[r2SCAN] Sr3Au2 (space group R-3) (remark: metallic, and in good metals electrons carry most of the heat): ratio of bulk to shear moduli (K/G) = 2.65, v_l = 2.62 km/s, shear sound velocity = 1.31 km/s, average sound velocity = 1.47 km/s, Debye temperature θ_D = 136 K, theoretical minimum κ_L = 0.28 W m⁻¹ K⁻¹
[r2SCAN+rVV10] CdSbAt (space group P2_1/m): ratio of bulk to shear moduli (K/G) = 1.55, v_l = 2.08 km/s, shear sound velocity = 1.22 km/s, average sound velocity = 1.36 km/s, Debye temperature θ_D = 119 K, theoretical minimum κ_L = 0.22 W m⁻¹ K⁻¹
[r2SCAN] Ti4CoRh3 (space group P4/mmm) (remark: metallic, and in good metals electrons carry most of the heat): ratio of bulk to shear moduli (K/G) = 3.26, v_l = 5.82 km/s, shear sound velocity = 2.71 km/s, average sound velocity = 3.06 km/s, Debye temperature θ_D = 374 K, theoretical minimum κ_L = 1.1 W m⁻¹ K⁻¹
[r2SCAN+U] huntite-type NdFe3(BO3)4: ratio of bulk to shear moduli (K/G) = 3.18, v_l = 7.54 km/s, shear sound velocity = 3.55 km/s, average sound velocity = 3.99 km/s, Debye temperature θ_D = 548 K, theoretical minimum κ_L = 1.7 W m⁻¹ K⁻¹
[r2SCAN+rVV10] CdZn2PBr3 (space group Pm): ratio of bulk to shear moduli (K/G) = 2.42, v_l = 3.16 km/s, shear sound velocity = 1.63 km/s, average sound velocity = 1.83 km/s, Debye temperature θ_D = 181 K, theoretical minimum κ_L = 0.40 W m⁻¹ K⁻¹
[r2SCAN] LaIrAs2 (space group Cmcm) (remark: metallic, and in good metals electrons carry most of the heat): ratio of bulk to shear moduli (K/G) = 2.44, v_l = 4.36 km/s, shear sound velocity = 2.24 km/s, average sound velocity = 2.51 km/s, Debye temperature θ_D = 271 K, theoretical minimum κ_L = 0.65 W m⁻¹ K⁻¹
[r2SCAN] Fe2CoB2 (space group P4/mbm) (remark: metallic, and in good metals electrons carry most of the heat): ratio of bulk to shear moduli (K/G) = 1.55, v_l = 7.84 km/s, shear sound velocity = 4.62 km/s, average sound velocity = 5.12 km/s, Debye temperature θ_D = 741 K, theoretical minimum κ_L = 2.3 W m⁻¹ K⁻¹
[r2SCAN+rVV10] C3H6ClNO (space group P21/c): ratio of bulk to shear moduli (K/G) = 2.49, v_l = 3.93 km/s, shear sound velocity = 2.01 km/s, average sound velocity = 2.25 km/s, Debye temperature θ_D = 313 K, theoretical minimum κ_L = 0.97 W m⁻¹ K⁻¹
[r2SCAN] Rh2VSn (space group I4/mmm) (remark: metallic, and in good metals electrons carry most of the heat): ratio of bulk to shear moduli (K/G) = 2.33, v_l = 5.43 km/s, shear sound velocity = 2.84 km/s, average sound velocity = 3.18 km/s, Debye temperature θ_D = 381 K, theoretical minimum κ_L = 1.0 W m⁻¹ K⁻¹
[r2SCAN] Ba2ReO5 (space group Pnma): ratio of bulk to shear moduli (K/G) = 1.99, v_l = 4.42 km/s, shear sound velocity = 2.43 km/s, average sound velocity = 2.70 km/s, Debye temperature θ_D = 325 K, theoretical minimum κ_L = 0.84 W m⁻¹ K⁻¹
[r2SCAN+U] Ba2Zn2Ga2Cr7Sn2O22 (space group P-3m1) (remark: metallic, and in good metals electrons carry most of the heat): ratio of bulk to shear moduli (K/G) = 2.03, v_l = 6.54 km/s, shear sound velocity = 3.57 km/s, average sound velocity = 3.98 km/s, Debye temperature θ_D = 525 K, theoretical minimum κ_L = 1.5 W m⁻¹ K⁻¹
[r2SCAN+rVV10] Sm3Au3Sb4 (space group I-43d): ratio of bulk to shear moduli (K/G) = 1.94, v_l = 3.83 km/s, shear sound velocity = 2.12 km/s, average sound velocity = 2.36 km/s, Debye temperature θ_D = 241 K, theoretical minimum κ_L = 0.53 W m⁻¹ K⁻¹
[r2SCAN] ordered Ba0.5Ca0.5Rh2 (space group F-43m) (remark: metallic, and in good metals electrons carry most of the heat): ratio of bulk to shear moduli (K/G) = 3.54, v_l = 4.32 km/s, shear sound velocity = 1.96 km/s, average sound velocity = 2.21 km/s, Debye temperature θ_D = 247 K, theoretical minimum κ_L = 0.64 W m⁻¹ K⁻¹
[r2SCAN] Sc4PdZnGa2 (space group R-3m) (remark: metallic, and in good metals electrons carry most of the heat): ratio of bulk to shear moduli (K/G) = 1.98, v_l = 5.31 km/s, shear sound velocity = 2.92 km/s, average sound velocity = 3.25 km/s, Debye temperature θ_D = 366 K, theoretical minimum κ_L = 0.89 W m⁻¹ K⁻¹
[r2SCAN] anyuiite (AuPb2) (remark: metallic, and in good metals electrons carry most of the heat): ratio of bulk to shear moduli (K/G) = 5.44, v_l = 2.47 km/s, shear sound velocity = 0.95 km/s, average sound velocity = 1.08 km/s, Debye temperature θ_D = 108 K, theoretical minimum κ_L = 0.28 W m⁻¹ K⁻¹
[r2SCAN] Hf4IrPt3 (space group Pmm2) (remark: metallic, and in good metals electrons carry most of the heat): ratio of bulk to shear moduli (K/G) = 3.64, v_l = 3.96 km/s, shear sound velocity = 1.77 km/s, average sound velocity = 2.00 km/s, Debye temperature θ_D = 225 K, theoretical minimum κ_L = 0.60 W m⁻¹ K⁻¹
[r2SCAN] Sr2Ca(BO3)2 (space group C2/m): ratio of bulk to shear moduli (K/G) = 2.23, v_l = 6.29 km/s, shear sound velocity = 3.33 km/s, average sound velocity = 3.72 km/s, Debye temperature θ_D = 477 K, theoretical minimum κ_L = 1.3 W m⁻¹ K⁻¹
[r2SCAN] Y3Fe2Co6Ni (space group R-3m) (remark: metallic, and in good metals electrons carry most of the heat): ratio of bulk to shear moduli (K/G) = 2.86, v_l = 4.93 km/s, shear sound velocity = 2.41 km/s, average sound velocity = 2.70 km/s, Debye temperature θ_D = 327 K, theoretical minimum κ_L = 0.90 W m⁻¹ K⁻¹
[r2SCAN] Eu2Ti2O7 pyrochlore: ratio of bulk to shear moduli (K/G) = 1.86, v_l = 7.16 km/s, shear sound velocity = 4.00 km/s, average sound velocity = 4.46 km/s, Debye temperature θ_D = 579 K, theoretical minimum κ_L = 1.6 W m⁻¹ K⁻¹
[r2SCAN] Mg2WB6 (space group P6/mmm) (remark: metallic, and in good metals electrons carry most of the heat): ratio of bulk to shear moduli (K/G) = 1.09, v_l = 8.83 km/s, shear sound velocity = 5.67 km/s, average sound velocity = 6.23 km/s, Debye temperature θ_D = 893 K, theoretical minimum κ_L = 2.6 W m⁻¹ K⁻¹
[r2SCAN] La4MgAgZn2 (space group R-3m) (remark: metallic, and in good metals electrons carry most of the heat): ratio of bulk to shear moduli (K/G) = 2.42, v_l = 3.43 km/s, shear sound velocity = 1.77 km/s, average sound velocity = 1.98 km/s, Debye temperature θ_D = 194 K, theoretical minimum κ_L = 0.42 W m⁻¹ K⁻¹
[r2SCAN] ThMn12-type YFe12 (space group I4/mmm) (remark: metallic, and in good metals electrons carry most of the heat): ratio of bulk to shear moduli (K/G) = 2.07, v_l = 5.60 km/s, shear sound velocity = 3.03 km/s, average sound velocity = 3.38 km/s, Debye temperature θ_D = 426 K, theoretical minimum κ_L = 1.2 W m⁻¹ K⁻¹
[r2SCAN+U] CaZnFe(AsO4)2(O2) (space group P-1): ratio of bulk to shear moduli (K/G) = 1.86, v_l = 5.29 km/s, shear sound velocity = 2.96 km/s, average sound velocity = 3.30 km/s, Debye temperature θ_D = 425 K, theoretical minimum κ_L = 1.2 W m⁻¹ K⁻¹
[r2SCAN] Hf2Pd3Cu3 (space group R32) (remark: metallic, and in good metals electrons carry most of the heat): ratio of bulk to shear moduli (K/G) = 5.47, v_l = 4.20 km/s, shear sound velocity = 1.61 km/s, average sound velocity = 1.83 km/s, Debye temperature θ_D = 220 K, theoretical minimum κ_L = 0.68 W m⁻¹ K⁻¹
[r2SCAN+rVV10] ordered BaSe0.8S0.2 (space group Immm): ratio of bulk to shear moduli (K/G) = 1.73, v_l = 3.90 km/s, shear sound velocity = 2.23 km/s, average sound velocity = 2.48 km/s, Debye temperature θ_D = 225 K, theoretical minimum κ_L = 0.43 W m⁻¹ K⁻¹
[r2SCAN] ordered Zr2In0.5Al0.5 (space group C2/m) (remark: metallic, and in good metals electrons carry most of the heat): ratio of bulk to shear moduli (K/G) = 1.88, v_l = 5.16 km/s, shear sound velocity = 2.88 km/s, average sound velocity = 3.21 km/s, Debye temperature θ_D = 343 K, theoretical minimum κ_L = 0.78 W m⁻¹ K⁻¹
[r2SCAN] Ca2PdO4 (space group Pbam): ratio of bulk to shear moduli (K/G) = 1.93, v_l = 6.66 km/s, shear sound velocity = 3.68 km/s, average sound velocity = 4.10 km/s, Debye temperature θ_D = 528 K, theoretical minimum κ_L = 1.5 W m⁻¹ K⁻¹
[r2SCAN+rVV10] BiInS2 (space group P2_1/m): ratio of bulk to shear moduli (K/G) = 2.12, v_l = 3.21 km/s, shear sound velocity = 1.73 km/s, average sound velocity = 1.93 km/s, Debye temperature θ_D = 190 K, theoretical minimum κ_L = 0.41 W m⁻¹ K⁻¹
[r2SCAN] Sc2RuAg2 (space group I4/mmm) (remark: metallic, and in good metals electrons carry most of the heat): ratio of bulk to shear moduli (K/G) = 2.40, v_l = 4.82 km/s, shear sound velocity = 2.50 km/s, average sound velocity = 2.79 km/s, Debye temperature θ_D = 319 K, theoretical minimum κ_L = 0.80 W m⁻¹ K⁻¹
[r2SCAN+rVV10] C17H17FO2 (space group P-1): ratio of bulk to shear moduli (K/G) = 1.81, v_l = 4.04 km/s, shear sound velocity = 2.28 km/s, average sound velocity = 2.54 km/s, Debye temperature θ_D = 368 K, theoretical minimum κ_L = 1.1 W m⁻¹ K⁻¹
[r2SCAN] CaMnRhP2 (space group I-4m2) (remark: metallic, and in good metals electrons carry most of the heat): ratio of bulk to shear moduli (K/G) = 1.62, v_l = 5.99 km/s, shear sound velocity = 3.49 km/s, average sound velocity = 3.87 km/s, Debye temperature θ_D = 458 K, theoretical minimum κ_L = 1.1 W m⁻¹ K⁻¹
[r2SCAN] Nd2Cu2O5 (space group Pbam): ratio of bulk to shear moduli (K/G) = 2.35, v_l = 5.46 km/s, shear sound velocity = 2.85 km/s, average sound velocity = 3.19 km/s, Debye temperature θ_D = 415 K, theoretical minimum κ_L = 1.2 W m⁻¹ K⁻¹